DFT results

DFT-PBEsol gives the (100) surface of PtNiSi2 [Pmn21] (3.5 Å film) an average distance from each atom to its closest neighbor of 2.357 angstrom, a geometric slab thickness excluding atomic radii of 2.608 angstrom and a closest atom–atom distance of 2.357 angstrom.
DFT-r2SCAN gives the eta-Hf3N2(11-20) surface [R-3m] (9.6 Å slab) an average distance from each atom to its closest neighbor of 2.168 angstrom, a geometric slab thickness excluding atomic radii of 7.986 angstrom and a closest atom–atom distance of 2.039 angstrom.
DFT-PBEsol gives a (110) film of Sc2PtZn (about 9 Å thick, with Mg for the outermost Sc) an average distance from each atom to its closest neighbor of 2.717 angstrom, a separation of the outermost nuclei along the surface normal of 7.151 angstrom and a dNN between a substituted site and the rest of the film of 2.797 angstrom.
DFT-PBEsol predicts that the (001) surface of rock-salt SnTe [Fm-3m] (18.9 Å film) has an average distance from each atom to its closest neighbor of 3.000 angstrom, a geometric slab thickness excluding atomic radii of 15.72 angstrom and a closest atom–atom distance of 2.953 angstrom.
DFT-PBEsol gives the AgTaS3(001) surface [Pnma] (18.4 Å slab) an average distance from each atom to its closest neighbor of 2.364 angstrom, a geometric slab thickness excluding atomic radii of 16.40 angstrom and a closest atom–atom distance of 2.240 angstrom.
DFT-PBEsol gives a sheet of Sc4Sb4Se8Te3S an average distance from each atom to its closest neighbor of 2.721 angstrom, a separation of the outermost nuclei along the surface normal of 6.750 angstrom, a cell length a of 7.915 angstrom, an average distance from Te to its 3 nearest neighbors of 2.809 angstrom and an average distance from S to its 3 nearest neighbors of 2.472 angstrom.
DFT-r2SCAN predicts that the ordered Ga0.5Al0.5Sb(010) surface [Pmc2_1] (7.5 Å slab) has an average distance from each atom to its closest neighbor of 2.629 angstrom, a geometric slab thickness excluding atomic radii of 5.586 angstrom and a closest atom–atom distance of 2.600 angstrom.
DFT-PBE predicts that the 2H-AuAlO2(10-10) surface [P6_3/mmc] (7.6 Å slab) has an average distance from each atom to its closest neighbor of 1.959 angstrom, a geometric slab thickness excluding atomic radii of 6.925 angstrom and a closest atom–atom distance of 1.846 angstrom.
DFT-r2SCAN gives the (001) surface of TiIrSi2 [P21/m] (18.1 Å film) an average distance from each atom to its closest neighbor of 2.421 angstrom, a geometric slab thickness excluding atomic radii of 17.37 angstrom and a closest atom–atom distance of 2.365 angstrom.
DFT-r2SCAN predicts that the ReGe2(100) surface [C2/m] (16.0 Å slab) has an average distance from each atom to its closest neighbor of 2.528 angstrom, a geometric slab thickness excluding atomic radii of 14.03 angstrom and a closest atom–atom distance of 2.469 angstrom.
DFT-PBEsol predicts that the cesium hexachlorogermanate(111) surface [Fm-3m] (5.9 Å slab) has an average distance from each atom to its closest neighbor of 2.582 angstrom, a geometric slab thickness excluding atomic radii of 2.714 angstrom and a closest atom–atom distance of 2.315 angstrom.
rVV10 predicts that an ultrathin sheet of CdCl2-type cobalt chloride (3 ML) has an average distance from each atom to its closest neighbor of 2.455 angstrom, a separation of the outermost nuclei along the surface normal of 14.09 angstrom and a mean layer spacing of 5.701 angstrom.
DFT-r2SCAN predicts that the Si3C(11-20) surface [P3m1] (8.4 Å slab) has an average distance from each atom to its closest neighbor of 1.983 angstrom, a geometric slab thickness excluding atomic radii of 8.013 angstrom and a closest atom–atom distance of 1.807 angstrom.
DFT-PBEsol predicts that a (110) film of Au (about 13 Å thick, with Pt for the outermost Au) has an average distance from each atom to its closest neighbor of 2.733 angstrom, a separation of the outermost nuclei along the surface normal of 10.98 angstrom and a dNN between a substituted site and the rest of the film of 2.679 angstrom.
DFT-PBE predicts that the CoNiGeSi(110) surface [Pmm2] (6.8 Å slab) has an average distance from each atom to its closest neighbor of 2.336 angstrom, a geometric slab thickness excluding atomic radii of 4.760 angstrom and a closest atom–atom distance of 2.224 angstrom.
DFT-PBEsol gives the Mg2PCl(11-20) surface [P-6m2] (11.2 Å slab) an average distance from each atom to its closest neighbor of 2.534 angstrom, a geometric slab thickness excluding atomic radii of 9.341 angstrom and a closest atom–atom distance of 2.446 angstrom.
PBE+D3(BJ) predicts that an ultrathin sheet of BiSbTe3 [C2/m] (2 ML) has an average distance from each atom to its closest neighbor of 3.034 angstrom, a separation of the outermost nuclei along the surface normal of 17.59 angstrom and a mean layer spacing of 10.11 angstrom.
DFT-r2SCAN gives the (010) surface of PtPd5Si3 [Amm2] (11.1 Å film) an average distance from each atom to its closest neighbor of 2.407 angstrom, a geometric slab thickness excluding atomic radii of 9.591 angstrom and a closest atom–atom distance of 2.338 angstrom.
DFT-PBEsol predicts that the tetragonal tungsten trioxide(100) surface [P4/ncc] (5.3 Å slab) has an average distance from each atom to its closest neighbor of 1.771 angstrom, a geometric slab thickness excluding atomic radii of 4.910 angstrom and a closest atom–atom distance of 1.713 angstrom.
DFT-PBEsol gives the NaCl-type tin arsenide(110) surface (6.1 Å slab) an average distance from each atom to its closest neighbor of 2.810 angstrom, a geometric slab thickness excluding atomic radii of 3.915 angstrom and a closest atom–atom distance of 2.807 angstrom.
DFT-PBEsol gives the (001) surface of rock-salt AlAs [Fm-3m] (13.1 Å film) an average distance from each atom to its closest neighbor of 2.577 angstrom, a geometric slab thickness excluding atomic radii of 10.76 angstrom and a closest atom–atom distance of 2.529 angstrom.
DFT-PBE predicts that the ZrGa3(100) surface [I4/mmm] (5.9 Å slab) has an average distance from each atom to its closest neighbor of 2.763 angstrom, a geometric slab thickness excluding atomic radii of 3.937 angstrom and a closest atom–atom distance of 2.748 angstrom.
DFT-PBEsol predicts that the ferroelectric orthorhombic hafnium oxide(100) surface (10.4 Å slab) has an average distance from each atom to its closest neighbor of 1.994 angstrom, a geometric slab thickness excluding atomic radii of 10.11 angstrom and a closest atom–atom distance of 1.953 angstrom.
DFT-PBE gives the chalcopyrite MgSnP2(110) surface (4.2 Å slab) an average distance from each atom to its closest neighbor of 2.446 angstrom, a geometric slab thickness excluding atomic radii of 2.847 angstrom and a closest atom–atom distance of 2.417 angstrom.